DFT results

Q: What does PBE+D3 give for a 2D form of tetragonal CuSe (copper(II) selenide) (P4/nmm, no. 129) (4 layers thick)?
A: The density of states within about 0.2 eV of the Fermi energy is 0.686 states/eV per atom.

Measurements on AlAs (F-43m) find a smallest direct gap of 3.01 eV (300 K).
Task: estimate the HSE06@PBE result for wurtzite aluminum arsenide.
Answer: theoretical minimum direct band gap 2.499 eV

Task: estimate the HSE06@PBE result for the (11-20) surface of InGaAlAs3 (P3m1) (4.1 Å film).
Answer: valence band maximum below the vacuum level 5.7 eV

Q: What does PET-OMat-S (machine-learned potential) give for AlIn3N4 (P-43m)?
A: The modulus of rigidity (Hill average) is 69.78 GPa, the modulus of elasticity (Hill average) is 178.5 GPa, the c$_{11}$ is 191.5 GPa, the c$_{12}$ is 106.3 GPa, the c$_{44}$ is 97.15 GPa and the Poisson's ratio (Voigt–Reuss–Hill average) is 0.279.

Q: What does vdW-DF-cx give for a slab cut parallel to the (0001) plane of Mn$_{3}$Ir (thickness: approx. 8 Å)?
A: The E$_{vac}$ − E$_{F}$ is 4.9 eV.

Q: What does HSE give for a neutral S-on-Zr antisite defect in a sheet of ZrS$_{2}$ (zirconium disulfide) (in-plane strain ε$_{xx}$ = ε$_{yy}$ = -0.75%, 36 atoms per cell) (remark: doubtful)?
A: The valence band maximum below the vacuum level is 7.0 eV.

Q: What does PBE+D3(BJ) give for trigonal ZrSnSe$_{3}$Te (P3m1, no. 156)?
A: The density of states within about 0.4 eV of the Fermi energy is 0.177 states/eV per atom.

Q: What does GGA-PBE give for N incorporated on the O sublattice in tetragonal Cd$_{2}$ZrO$_{4}$ (I4$_{1}$/amd, no. 141) (1/16 substitution)?
A: The total magnetization of the cell is 1 μ_B and the maximum atom-resolved spin moment is 0.493 μ_B.

Task: estimate the vdW-DF2 result for a 2D form of monoclinic ordered Sn$_{0.5}$Ge$_{0.5}$Bi$_{2}$Te$_{4}$ (Cm, no. 8) (1-layer slab) (remark: doubtful: it includes the strain energy of another functional's geometry).
Answer: ΔH$_{f}$ -0.1 eV per atom

Task: estimate the WC result for a neutral K self-interstitial in orthorhombic KNaTe (Pnma, no. 62) (24-atom supercell, referenced to the pure elements).
Answer: E$_{f}$ 1.9 eV

Q: What does GGA-PBEsol give for tetragonal ordered Hf$_{0.25}$Zr$_{0.5}$Ti$_{0.25}$O$_{2}$ (I-4, no. 82)?
A: The volume per atom is 11 A^3/atom.

Q: What does r²SCAN give for the hexagonal TiMoGe$_{2}$ (010) surface (P-6m2, no. 187) (4.5 Å thick)?
A: The E$_{vac}$ − E$_{F}$ is 3.8 eV.

Task: estimate the r²SCAN result for rhombohedral Cs$_{2}$LiCoF$_{6}$ (R-3m, no. 166).
Answer: volume per atom 16 A^3/atom

Q: What does GGA-PBEsol give for trigonal ordered Cd$_{0.5}$Hg$_{0.5}$Se (P3m1, no. 156)?
A: The unit cell dimension a is 4.327 Å, the c-axis lattice parameter is 7.057 Å, the calculated density is 6.833 g/cm³, the average nearest-neighbor distance is 2.646 Å and the shortest interatomic distance is 2.640 Å.

Q: What does PET-MAD-S 1.6+D3(BJ) (machine-learned potential) give for the trigonal Ga$_{3}$As$_{2}$Sb (11-20) surface (P3m1, no. 156) (6.3 Å thick)?
A: The surface energy σ is 0.8 J m-2.

Q: What does r²SCAN give for the (100) surface of In3PAsSb (Imm2) (6.5 Å film)?
A: The surface energy σ is 0.6 J m-2.

Q: What does GGA-PBEsol give for Ag incorporated on the Zn sublattice (site 3 of 4) in rhombohedral ZnS (zinc sulfide) (R3m, no. 160) (1/16 substitution) (remark: doubtful: the moment doesn't fit the electron count, so bands are partly filled on this k-mesh)?
A: The total magnetization of the cell is 0.556 μ_B and the maximum atom-resolved spin moment is 0.102 μ_B.

Q: What does GGA-PBE give for Sb incorporated on the Si sublattice in trigonal ordered Ge$_{1.5}$Si$_{1.5}$N$_{4}$ (P31c, no. 159) (1/6 substitution)?
A: The total magnetization of the cell is 0.999 μ_B and the maximum atom-resolved spin moment is 0.192 μ_B.

Q: What does LDA give for the (111) surface of VAg3 (Pm-3m) (4.8 Å film)?
A: The density of states within about 0.2 eV of the Fermi energy is 1.207 states/eV per atom, the near-E$_{F}$ spin polarization is 72.79 % and the maximum atom-resolved spin moment is 2.959 μ_B.

Q: What does GGA-PBEsol give for GeSiO4 (Cmmm)?
A: The ΔH$_{f}$ is -2.2 eV per atom.

Q: What does GGA-PBEsol give for the trigonal ordered Ge$_{0.25}$Si$_{0.75}$ (11-20) surface (P3m1, no. 156) (H-capped slab of thickness 7.7 Å)?
A: The valence band maximum below the vacuum level is 4.8 eV.

Task: estimate the PBE+D3(BJ) result for Cl substituting for Se (next to 3 Hf) in HfSnSe4 (P-3m1) (1 in 16).
Answer: unit cell dimension a 3.760 Å, c-axis lattice parameter 12.17 Å, doped-site bond distance d$_{avg}$, averaged over the 3 nearest neighbours 2.680 Å and lattice volume change on a per-atom basis -0.861 %

Task: estimate the TPSS result for orthorhombic Sb$_{2}$SeSI$_{2}$ (Pmc2$_{1}$, no. 26) (remark: doubtful: it includes the strain energy of another functional's geometry).
Answer: E$_{mix}$ (ref. SbSeI and SbSI, both Pnma) 3.577 meV atom⁻¹

Task: estimate the LDA result for monoclinic NbW (Pm, no. 6).
Answer: volume per atom 16 A^3/atom